DFT results

formula  space group  system  functional  remark  result
HfPt₈Rh₂  C2/m  -  r2SCAN  -  quadrupole asymmetry parameter for hafnium 0.05; quadrupole asymmetry parameter for rhodium 0.82
AuLaPtSr  Amm2  197Au Mössbauer spectrum  r2SCAN  -  quadrupole splitting (QS) at the Au site 1.52 mm/s; main component V_zz of the EFG tensor at Au 13.8 ×10²¹ V/m²; quadrupole asymmetry parameter for gold 0.48
OZn  P6₃mc  holes  HSE06 with spin–orbit coupling  -  thermoelectric power at 300 K and a carrier density of 1e+18 cm⁻³ 647 μV/K; thermoelectric power at 300 K and a carrier density of 1e+19 cm⁻³ 449 μV/K; thermoelectric power at 300 K and a carrier density of 1e+20 cm⁻³ 256 μV/K; thermoelectric power at 300 K and a carrier density of 1e+21 cm⁻³ 95 μV/K
LiCa₂C₃H  P4/mbm  carbon vacancy, site 2d at 0 0.5 0  HSE06  -  (-1/-2) CTL above the VBM 1.83 eV; (-1/-2) CTL below the CBM 0.16 eV
Y2WO6  P212121  holes  HSE06  The holes are so heavy that they may hop rather than move in bands, which the calculation assumes  maximum power factor divided by relaxation time at 300 K 5.0 ×10¹⁰ W/(m K² s); maximum power factor divided by relaxation time at 600 K 8.8 ×10¹⁰ W/(m K² s); maximum power factor divided by relaxation time at 900 K 10 ×10¹⁰ W/(m K² s)
amorphous Mn47P24Sc15Co14  -  -  r2SCAN  a learned potential made the glass  harmonic vibrational heat capacity per unit mass at 100 K 0.273 kJ/(kg K); harmonic vibrational heat capacity per unit mass at 150 K 0.371 kJ/(kg K); harmonic vibrational heat capacity per unit mass at 200 K 0.424 kJ/(kg K); harmonic vibrational heat capacity per unit mass at 250 K 0.453 kJ/(kg K); harmonic vibrational heat capacity per unit mass at 300 K 0.471 kJ/(kg K); harmonic vibrational heat capacity per unit mass at 400 K 0.490 kJ/(kg K)
SrMgAu2Zn2  P-3m1  197Au Mössbauer spectrum  r2SCAN  -  quadrupole splitting (QS) at the Au site 2.09 mm/s; main component V_zz of the EFG tensor at Au 19.7 ×10²¹ V/m²; quadrupole asymmetry parameter for gold 0.00
Mn₄V₅W  P4/mmm  -  r2SCAN with spin–orbit coupling  -  magnetic anisotropy constant K -1.30 MJ/m³; magnetocrystalline anisotropy energy -0.12 meV per magnetic atom
AuC₂NiV₄  P6̄m2  -  r2SCAN  -  main component V_zz of the EFG tensor at Au -17.0 ×10²¹ V/m²; quadrupole asymmetry parameter for gold 0.00
Au₂CaSi₂  I4/mmm  -  r2SCAN  -  main component V_zz of the EFG tensor at Au -6.62 ×10²¹ V/m²; quadrupole asymmetry parameter for gold 0.00; Au NQCC (absolute value) 87.6 MHz; Au NQR frequency ν_NQR (highest line) 43.8 MHz
Ni₂PtZn  P4/mmm  -  r2SCAN  -  main component V_zz of the EFG tensor at Pt -12.0 ×10²¹ V/m²; quadrupole asymmetry parameter for platinum 0.00
Fe₁₄GaZn  Cmmm  -  r2SCAN with spin–orbit coupling  -  magnetic anisotropy constant K 0.28 MJ/m³; magnetocrystalline anisotropy energy 0.023 meV per magnetic atom; anisotropy field B_a 0.31 T; hardness parameter κ 0.26; theoretical maximum energy product 474 kJ/m³
chalcopyrite MgP₂Si  I4̄2d  silicon self-interstitial  HSE06  further charges may be stable  (+4/+2) CTL above the VBM 0.40 eV; (+4/+2) CTL below the CBM 1.60 eV
F₁₉O₅V₆  P1  -  r2SCAN+U+rVV10  -  energy above the ground-state hull 19 meV/atom
CaF₁₂Fr₂Zn₃  R3̄m  -  HSE06  -  largest absolute integrated magnetization in any Zn atomic sphere 0.24 μB; largest absolute integrated magnetization in any F atomic sphere 0.15 μB
Ba₂CeO₆Tc  Fm3̄m  -  r2SCAN with spin–orbit coupling  -  magnetic anisotropy constant K 0.14 MJ/m³; magnetocrystalline anisotropy energy 0.13 meV per magnetic atom
Ba10TiRu4O20  Fmm2  -  r2SCAN  -  Ba rms displacement from equilibrium along a, ⟨u_a²⟩^(1/2), at 298 K 0.080 angstrom; rms displacement u_rms of Ba along [010] at T = 298 K 0.073 angstrom; rms thermal displacement of Ba atoms parallel to c at 298 K 0.080 angstrom; Ti rms displacement from equilibrium along a, ⟨u_a²⟩^(1/2), at 298 K 0.070 angstrom; rms displacement u_rms of Ti along [010] at T = 298 K 0.072 angstrom; rms thermal displacement of Ti atoms parallel to c at 298 K 0.067 angstrom
CaTiNbIr2  I-4m2  -  r2SCAN  -  main component V_zz of the EFG tensor at Ir -25.5 ×10²¹ V/m²; quadrupole asymmetry parameter for iridium 0.13; Ir NQCC (absolute value) 504 MHz; Ir NQR frequency ν_NQR (highest line) 253 MHz
wurtzite-derived Mg₂N₃P  -  electrons  PBEsol on HSE06 bands  -  modelled peak thermoelectric power factor at 300 K 5.2 μW/(cm K²)
Nb₄VW₃  Pmmm  -  r2SCAN  -  universal elastic anisotropy index 0.56
Fe₈GaGe₂  Immm  -  r2SCAN with spin–orbit coupling  -  magnetic anisotropy constant K 0.072 MJ/m³; magnetocrystalline anisotropy energy 0.0079 meV per magnetic atom; anisotropy field B_a 0.11 T; hardness parameter κ 0.18; theoretical maximum energy product 134 kJ/m³
B₅H₂InO₁₀  C2  -  r2SCAN  -  electron polaron effective mass 3.1 m0
AuNiPdZn₃Zr₃  P6̄  197Au Mössbauer spectrum  r2SCAN  -  quadrupole splitting (QS) at the Au site 1.75 mm/s; main component V_zz of the EFG tensor at Au 16.5 ×10²¹ V/m²; quadrupole asymmetry parameter for gold 0.00
AsGa₃Se₂Te  Cm  -  r2SCAN+rVV10  -  √⟨u²⟩ per Cartesian component for Ga at 298 K 0.105 angstrom; √⟨u²⟩ per Cartesian component for As at 298 K 0.094 angstrom; √⟨u²⟩ per Cartesian component for Te at 298 K 0.103 angstrom; √⟨u²⟩ per Cartesian component for Se at 298 K 0.112 angstrom